Crystal & Space group & experiment & Theory & Result \\
\hline
CaNi(CO3)2 & R-3 & - & r2SCAN+U & density 3.45 g/cm³; energy above competing phases 3 meV/atom \\
BiCmBr6 & P2_1/m, monoclinic & - & r2SCAN+rVV10 & formation energy -1.4 eV per atom \\
GeTe & P213 & GeTe (amorphous): optical gap = 0.7 eV (298 K, Tauc extrapolation, optical absorption) & r2SCAN+D4 & theoretical band gap 1.1 eV \\
TiAgAu2Sn2 & I-42d, tetragonal & - & DFT (r2SCAN) & volume 22 Å³ per atom \\
MoReCl7 & Cmc21 & - & r2SCAN+U+rVV10 & formation energy -1.0 eV per atom \\
Ba2AgReO6 & C2/m, monoclinic & - & DFT (r2SCAN) & volume 15 Å³ per atom \\
PtPb2 & Pa-3, cubic & - & DFT (r2SCAN) & density 13.01 g/cm³; energy above competing phases 40 meV/atom; cohesive energy 3.97 eV/atom; states at Fermi level 0.47 per eV per atom \\
Sm7Ag33In8 & R3m, rhombohedral & - & DFT (r2SCAN) & density 9.43 g/cm³; energy above competing phases 34 meV/atom; states at Fermi level 0.36 per eV per atom \\